{"formula": "Sc2MnAgC", "sg": "No. 123", "xc": "SOGGA", "remark": "not the ground state; doubtful", "magnetocrystalline anisotropy K per atom (K > 0 for an easy axis) [meV/atom]": -0.094}
{"formula": "CoCuSn", "sg": "No. 107", "case": "at 8 GPa", "xc": "hybrid DFT (HSE06)", "remark": "doubtful", "V/N [Å3/atom]": 15.0}